| Compound | Case | Theory | Remark | Result |
|---|---|---|---|---|
| hydroxylated monoclinic HfO2(-111), with 2.3 terminal OH and 2.3 bridging OH per nm² | reaction O-H* + SiMe3(NEt2) → O-SiMe3* + HNEt2 (first ligand exchange), 1.31 nm² cell | r2SCAN+rVV10 | - | length of the new Si-O bond in the product 1.67 Å |
| wurtzite AlN containing 4.17 at.% boron relative to total cations | ε = -1% (biaxial), (0001) film, Al<sub>46</sub>B<sub>2</sub>N<sub>48</sub> SQS supercell, collective wurtzite-to-wurtzite inversion via the layered-hexagonal geometry | DFT-LDA | the same calculation in r2SCAN+rVV10 missed its lab check; real films switch at far lower fields | intrinsic coercive field from the path's steepest slope (forward) 40.9 MV/cm; intrinsic coercive field from the path's steepest slope (backward) 41.0 MV/cm |
| Ga vacancy near the interface of Al2O3 on GaN(0001) | GaN side of interface 1, the Ga-face (0001) of GaN facing Al<sub>2</sub>O<sub>3</sub>, 6.1 Å in, 4 N neighbours | HISS | one site in one model; the defect moves or rebonds away from this site; a broken-symmetry spin state; the same calculation in HSE06 missed its lab check | effective correlation energy U (charge +2) -1.09 eV; effective correlation energy U (charge +1) 0.89 eV |
| the gas-phase dissociative electron attachment e⁻ + WCl5(SH) → WCl5⁻ + SH | - | ωB97M-V//ωB97X-D3(BJ) | not checked against measurements; far from the other functionals | thermochemical threshold energy at 0 K -2.46 eV |
| acac adlayer on Al/Ni-terminated NiAl(110) | 1.64 nm² cell, acac: acetylacetonate | RPBE//rev-vdW-DF2 | not checked against measurements | mean formation energy per adsorbate (4.3 per nm², against CH4(g), H2O(g) and H2(g)) 6.99 eV |
| gas-phase reaction SiMe2(NMe2)2 → SiMe2(NMe2) + NMe2 | - | CCSD(T)//PBE0-D3(BJ) | not checked against measurements | bond dissociation enthalpy at 298 K 402.9 kJ/mol |
| gas-phase reaction CF2 → CF + F | - | a collision-limit estimate on ωB97M(2)//PBE0-D3(BJ) | not checked against measurements | log10 of an upper bound on the high-pressure rate constant in s⁻¹ (200 °C) -40.1; log10 of an upper bound on the high-pressure rate constant in s⁻¹ (300 °C) -30.1; log10 of an upper bound on the high-pressure rate constant in s⁻¹ (400 °C) -23.1 |
| dipolar dissociation (DD) channel e⁻ + BrNO → O⁻ + [NBr]⁺ + e⁻ (gas phase) | - | B2GP-PLYP-D3(BJ)//ωB97X-D3(BJ) | not checked against measurements; spin-contaminated | thermochemical threshold energy at 0 K 14.62 eV |
| N on O's site in amorphous InGaZnO4 (cooled at 270 K/ps) | at an O site originally bonded to Ga at 1.88 Å, In at 2.08 Å, Zn at 2.28 Å, In at 2.36 Å, Fermi level at the conduction band minimum, against ½N2 and ½O2 | HSE06 hybrid DFT | a learned potential made the glass; not checked against measurements, and a related check on crystals missed; a single hole may be bound too weakly; one site in one model | formation energy (charge 0) 4.69 eV |
| magnesium monoxide | gold at the magnesium position (Au<sub>Mg</sub>), charge state +1, 2 unpaired electrons, free-carrier scattering neglected | PBEsol (partly with r2SCAN force constants) + T-matrix and Boltzmann transport | the same calculation in r2SCAN missed its lab check on dopants that give free carriers; the defect's scattering is probably a little low; leaves out scattering by the defect's spin or reorientation | lattice thermal conductivity at 300 K (1e17 defects/cm³) 54.2 W/(m K); lattice thermal conductivity at 300 K (1e18 defects/cm³) 53.8 W/(m K); lattice thermal conductivity at 300 K (1e19 defects/cm³) 50.6 W/(m K); lattice thermal conductivity at 300 K (1e20 defects/cm³) 37.3 W/(m K); lattice thermal conductivity at 300 K (1e21 defects/cm³) 14.5 W/(m K) |
| (11-24)[1-100] symmetric tilt grain boundary in AlB2-type TiB2 | - | r2SCAN + Landauer transport | this method missed its lab check on pure metals' clean boundaries; a lower structure may exist | specific resistance 5.51 fΩ m²; mean electron reflection probability 63.1 %; Landauer conductance per area 0.1146 ×10¹⁵ S/m² |
| gas-phase dissociative ionization e⁻ + MoCpH(CO)2 → MoH(CO)2 + Cp⁺ + 2 e⁻ | - | PBE0-D3(BJ)//ωB97X-D3(BJ) | not checked against measurements; a ground state's spin is unsure | thermochemical threshold energy at 0 K 12.48 eV |
| gas-phase dissociative ionization e⁻ + BMe2(OSiH3) → BMe2⁺ + SiH3O + 2 e⁻ | - | B2GP-PLYP-D3(BJ)//ωB97X-D3(BJ) | not checked against measurements | thermochemical threshold energy at 0 K 12.42 eV |
| H-covered Si(110) | reaction AsH3(g) + H* → AsH2* + H2(g) (exchange with a surface group; the two bonds swap partners) at a surface Si atom, 1.25 nm² cell | transition-state theory on rev-vdW-DF2//r2SCAN+rVV10 | not checked against measurements | log10 of the rate of crossing the barrier in s⁻¹ (from the gas at 1 Torr, per free site, 400 °C) -10.3; log10 of the rate of crossing the barrier in s⁻¹ (from the gas at 1 Torr, per free site, 600 °C) -7.2; log10 of the rate of crossing the barrier in s⁻¹ (from the gas at 1 Torr, per free site, 800 °C) -5.2; log10 of the rate of crossing the barrier in s⁻¹ (from the gas at 1 Torr, per free site, 1000 °C) -3.8 |
| SiO on Mo(110) | - | detailed balance with unit sticking on r2SCAN+rVV10//rev-vdW-DF2 | the same calculation in rev-vdW-DF2 missed its lab check on binding energies | log10 of the desorption rate constant in s⁻¹ (200 °C) -23.3; log10 of the desorption rate constant in s⁻¹ (300 °C) -16.4; log10 of the desorption rate constant in s⁻¹ (400 °C) -11.6 |
| H_i in a-Ga-Zn-O (Ga:Zn = 5:1) | 174-atom cell, configuration 2 | HSE06 (relaxed in HSE06) + transition-state theory with r2SCAN prefactors | a learned potential made the glass; the activation energy is too high, to judge by measurements | activation energy of the defect's diffusivity (charge +1, 100 to 400 °C) 0.85 eV; log10 of the diffusivity's Arrhenius prefactor in cm²/s (charge +1, 100 to 400 °C) -2.6 |